Computed values

1. NbCsF3 in Pm-3m: DFT-HSE06 V/N 16.7 Å^3/atom
2. Ca3Hf2O7 in I4/mmm: WC V/N 13.7 Å^3/atom
3. Mg2SSe in R-3m, at 5 GPa: mBEEF V/N 17.7 Å^3/atom
4. GaAlP2 in R3m: GFN1-xTB (tight binding) V/N 21.9 Å^3/atom
5. ordered CaS0.5Te0.5 in R-3m: DFT-HSE06 V/N 27.6 Å^3/atom
6. InGa2AsSb2 in P3m1: MS0 V/N 28.8 Å^3/atom
7. ordered Mg0.2Cd0.8S in I-4: PBEsol+D3(BJ) V/N 24.0 Å^3/atom
8. Sn2Mg2Sr in I4/mmm, +1.2% [110] uniaxial strain: DFT-PBEsol V/N 27.7 Å^3/atom
9. GaIn2P2As in P3m1: DFT-r2SCAN V/N 24.8 Å^3/atom
10. MgSe2 in Pnnm: DFT-HSE06 V/N 23.1 Å^3/atom
11. Al3BP3As in Pmm2, -0.5% isotropic strain within the (001) plane: GFN1-xTB (tight binding) V/N 18.8 Å^3/atom
12. Ru2MoNb3 in P4/mmm: PET-OMat-S (machine-learned potential) V/N 16.4 Å^3/atom
13. HgCa in Cmcm: r2SCAN+SOC V/N 27.6 Å^3/atom
14. rock-salt MgSe in Fm-3m, +2.4% uniaxial strain along [001]: DFT-r2SCAN V/N 20.7 Å^3/atom
15. MgSnTe2 in R-3m, at 1 GPa: DFT-PBEsol V/N 28.0 Å^3/atom
16. Bi3In4N in P-43m: DFT (LDA) V/N 29.7 Å^3/atom